[rev-vdW-DF2] reaction Ta(NH)* → TaN* + H* on N-terminated ε-TaN(10-11): d(N–H) at the transition state for the bond being cleaved = 1.36 Å, magnitude of the TS imaginary frequency with the slab atoms held fixed = 1609 cm^-1, total net Bader charge of the adsorbed species in the TS geometry = -0.22 e, ZPVE correction to the forward barrier height = -0.13 eV
[rev-vdW-DF2] the reaction Mo(NH2)(OH)* → Mo(H2O)(NH)* on Mo/N-terminated β-Mo2N(001): d(N–H) at the transition state for the bond being cleaved = 1.43 Å, r(H···O) of the newly forming bond in the transition structure = 1.16 Å, magnitude of the TS imaginary frequency with the slab atoms held fixed = 1005 cm^-1, total net Bader charge of the adsorbed species in the TS geometry = -0.24 e, ZPVE correction to the forward barrier height = -0.15 eV